When ZrMnZn4 [F-43m] is calculated with HSE, the calculated band gap is 0.00 eV.
When Zr2Co2Ag [Immm] (+0.75% biaxial strain in the (001) plane) is calculated with GGA-PBEsol, the density of states within about 0.2 eV of the Fermi level is 0.881 states/eV per atom, the spin polarisation near the Fermi level is -5.45 %, the largest spin moment on one atom is 0.267 μB, the energy relative to the unstrained cell is 1.242 meV/atom and the mean in-plane stress, positive in tension is 1.580 GPa.
We ran PBEsol+D3 on BaPbF4 [P4/mmm] and found that its energy of formation is -3.32 eV/atom.
When NaTl2InBr4 [P2/m] is calculated with r²SCAN, the mean distance from the Na site to its 6 nearest neighbours is 3.103 Å.
We ran r²SCAN on ZrTi5C6 [P4/mmm] and found that its resistivity from phonons at 300 K (in the basal plane) is 19.23 μΩ cm, its resistivity from phonons at 300 K (along c) is 18.15 μΩ cm, its electron-phonon coupling constant λ is 0.223 and its electrons' mean free path at 300 K is 17.51 nm.
We ran SCAN on RbMgAgTe2 [I-4m2] and found that its volume is 31.7 Å³/atom.
We ran r²SCAN on Ba3Fe2PbSe9 [P-3m1] and found that its volume is 28.5 Å³/atom.
When GaPSSe3 [P1] is calculated with DFT-LDA, the volume is 23.4 Å³/atom.